First-principles data

crystal  case  functional  remark  result
amorphous SiO₂ with 4.1×10¹⁴ OH/cm²  reaction O-H* + Ru(EtCp)2 → O-Ru(EtCp)* + EtCpH (Ru(EtCp)2 = bis(ethylcyclopentadienyl)ruthenium) at a full inhibitor layer of tris(dimethylamino)(methyl)silane (bound by SiMe(NMe2)3 + H* → SiC5H15N2* + C2H7N; 1.4 per nm²), less one molecule per cell,, 1.45 nm² periodic slab, gas held at 10 Pa  transition-state theory on ωB97M-V//r²SCAN+rVV10  not checked against measurements; one patch of a glass that a learned potential made; the slab has a lower form; with estimated vibrations  log10 of the net turnover frequency in s⁻¹ at 250 °C, neglecting competing reactions -11.9; log10 of the net turnover frequency in s⁻¹ at 350 °C, neglecting competing reactions -10.2
clean Mo(110)  MoCl5 adsorbed on a full inhibitor layer of (dimethylamino)dimethyl(octyl)silane (bound by SiMe2(nOct)(NMe2) → SiC12H28N* + ½ H2; 2.6 per nm²), less one molecule per cell,, 1.54 nm² of surface per supercell  r²SCAN+rVV10  not checked against measurements; the inhibitors move aside, over an unknown barrier  E_ads of the molecule (negative = bound) -6.89 eV
clean W(110)  reaction MoO2Cl2 → MoO2Cl* + Cl* at a full inhibitor layer of butanethiol (bound by BuSH → C4H9S* + ½ H2; 6.1 per nm²), 1.48 nm² of surface per supercell  r²SCAN+rVV10  not checked against measurements; the inhibitors move aside, over an unknown barrier; the top may be a constrained point on the way into the layer  transition-state energy relative to the separated reactants 1.58 eV
amorphous HfO2 with 6.7 OH per nm²  reaction [C6H6N]* + ZrCl4 → Cl* + [C6H6N]ZrCl3 at a full inhibitor layer of aniline (bound by aniline + OH* → C6H6N* + H2O; 4.2 per nm²), 1.19 nm² cell  optB88-vdW//r²SCAN+rVV10  not checked against measurements; one patch of a glass that a learned potential made  transition-state energy relative to the separated reactants 0.53 eV; barrier height measured from the adsorbed state 1.22 eV; E(adsorbed products) − E(separated reactants) -0.96 eV; ΔEr for non-interacting reactants going to non-interacting products 0.15 eV
Cu₂O(100) terminated by 5.6 bridging OH per nm² (native Cu oxide model) with the chemisorbed product of MoOF₄ at O-H*, namely O-MoOF₃*, after HF is eliminated  reaction MoOF3* + H2 → MoHOF2* + HF, 1.43 nm² of surface per supercell  r²SCAN+rVV10  the precursor's own reaction is doubtful  Bader partial charge on the reacting Mo atom in the transition-state structure 2.49 e; Bader partial charge on the reacting F atom in the transition-state structure -0.76 e
amorphous Al₂O₃ with 7.2×10¹⁴ OH/cm²  reaction [C6H6N]* + GaCl3 → Cl* + [C6H6N]GaCl2 at a full inhibitor layer of aniline (bound by aniline + OH* → C6H6N* + H2O; 4.5 per nm²), less one molecule per cell,, 1.11 nm² of surface per supercell  r²SCAN+rVV10  not checked against measurements; one patch of a glass that a learned potential made; the slab has a lower form  ΔEr for non-interacting reactants going to non-interacting products 0.28 eV
clean TiN(100)  reaction Ru(tmm)(CO)3 → Ru(tmm)(CO)2* + CO* (Ru(tmm)(CO)3 = tricarbonyl(trimethylenemethane)ruthenium) at a full inhibitor layer of pentanenitrile (bound by BuCN → C5H8N* + ½ H2; 2.8 per nm²), 1.78 nm² periodic slab, gas held at 10 Pa  transition-state theory on r²SCAN+rVV10  not checked against measurements; from a constrained structure, not a true saddle; its electronic state is in doubt; the product can fall back, so it assumes a further step that takes 1 s; with estimated vibrations  log10 of the net turnover frequency in s⁻¹ at 150 °C, neglecting competing reactions -10.3; log10 of the net turnover frequency in s⁻¹ at 250 °C, neglecting competing reactions -10.9; log10 of the net turnover frequency in s⁻¹ at 350 °C, neglecting competing reactions -11.3
β-Si3N4(0001) with 6.0 OH and 6.0 NH per nm², carrying the product of Mo(cht)(CO)3 → Mo(cht)(CO)2* + CO  H2 adsorbed, 1.50 nm² of surface per supercell  r²SCAN+rVV10  the precursor's own reaction is doubtful; the slab has a lower form  change in the cell's dipole moment on adsorption (positive if its positive end points outward) 0.00 e Å; ZPE correction to E_ads 0.05 eV; ΔS_ads^harm at 250 °C, 1 bar -70 J/(mol K)
(0001) surface of wurtzite CoO bearing 5.7 bridging OH groups per square nanometre, representing cobalt native oxide  reaction O-[C3H9Si]* + Hf(NMe2)4 → O-Hf(NMe2)3* + [C3H9Si]NMe2 (Hf(NMe2)4 = tetrakis(dimethylamido)hafnium) at a full inhibitor layer of (dimethylamino)trimethylsilane (bound by SiMe3(NMe2) + H* → SiC3H9* + C2H7N; 2.8 per nm²), less one molecule per cell,, 1.40 nm² periodic slab, gas held at 10 Pa  transition-state theory on rev-vdW-DF2//r²SCAN+rVV10  not checked against measurements; this method nearly closes the oxide's gap; with estimated vibrations  log10[k(250 °C)/s⁻¹] for the adsorbed precursor state reacting 6.0
clean Cu(111)  reaction C8H18O3P* → C8H17* + HO3P* at a full inhibitor layer of octylphosphonic acid (bound by OctPO3H2 → PC8H18O3* + ½ H2; 5.4 per nm²), 1.48 nm² of surface per supercell  transition-state theory on r²SCAN+rVV10  this method missed its lab check on layers' densities and losses; a higher saddle may lie on the way; a surface atom is also pulled from its site; an unconfirmed saddle; other bonds change too; with estimated vibrations  common logarithm of the preexponential factor (in s⁻¹) of the forward rate constant at 250 °C 13.4; log10 of the forward rate constant in s⁻¹ at 250 °C -12.8
a-MoO₃ with 4.1 OH/nm² (Mo native oxide model)  reaction Ru(EtCp)2 → C14H17Ru* + H* (by C-H scission, and then H2O leaves to the gas; Ru(EtCp)2 = bis(ethylcyclopentadienyl)ruthenium) at a full inhibitor layer of butanethiol (bound by BuSH + OH* → C4H9S* + H2O; 4.1 per nm²), less one molecule per cell,, 1.46 nm² periodic slab, gas held at 10 Pa  transition-state theory on r²SCAN+rVV10  not checked against measurements; one patch of a glass that a learned potential made; with estimated vibrations  log10(ν / s⁻¹) of the reaction out of the adsorbed state at 250 °C 11.2; log10[k(250 °C)/s⁻¹] for the adsorbed precursor state reacting -6.8
H-passivated Ge(100)-2×1 with each dimer atom bonded to one H  reaction Ge-H* + MoCl5 → Ge-MoCl4* + HCl, 1.28 nm² of surface per supercell  HSE06-D3(BJ)//r²SCAN+rVV10 with a ωB97M-V cluster correction  not checked against measurements  E(adsorbed products) − E(separated reactants) -1.27 eV; ΔEr for non-interacting reactants going to non-interacting products -0.99 eV; product desorption energy 0.28 eV
Si(100)-(2×1):NH₂,H (one pair per dimer, NH₂ confined to one side of the dimer row)  reaction Mo(CO)6 → MoC6O6(NH2)* (in which the surface's Si-N bond parts, with what it took from the surface in brackets), 1.18 nm² of surface per supercell  optB88-vdW//r²SCAN+rVV10  r2SCAN+rVV10 missed its lab check on barriers  barrier height measured from the adsorbed state 1.18 eV; transition-state energy relative to the separated reactants 0.57 eV
amorphous Si2N2O with 1.7 NH2, 3.4 OH and 3.4 NH per nm²  reaction O-H* + MoOCl4 → O-MoCl4(OH)*, 1.18 nm² cell, gas at 10 Pa  transition-state theory on HSE06-D3(BJ)//r²SCAN+rVV10  r2SCAN+rVV10 missed its lab check on sticking probabilities; a lower path may exist; its edge-sharing tetrahedra may be unusually reactive; one patch of a glass that a learned potential made; the slab has a lower form; with estimated vibrations  log10[k(250 °C)/s⁻¹] for the adsorbed precursor state reacting 1.4
clean Ru(0001)  reaction MoOCl4 → MoCl4* + O*, 1.01 nm² of surface per supercell  r²SCAN+rVV10  -  Mo–O separation at the saddle point for the bond that breaks 2.71 Å; lower bound on ν_imag of the transition state 49 1/cm
bare CoSi₂(111) slab with a Si-Co-Si top trilayer  reaction Hf(NMe2)4 → C8H23HfN4* + H* (by C-H scission; Hf(NMe2)4 = tetrakis(dimethylamido)hafnium) at a full inhibitor layer of (dimethylamino)trimethylsilane (bound by SiMe3(NMe2) → SiC5H14N* + H*; 2.7 per nm²), 1.10 nm² of surface per supercell  r²SCAN+rVV10  not checked against measurements; from a constrained structure, not a true saddle  transition-state energy relative to the separated reactants 3.18 eV; barrier height measured from the adsorbed state 3.93 eV; TS energy on the inhibited surface relative to that on the uninhibited surface, each at its best site 5.79 eV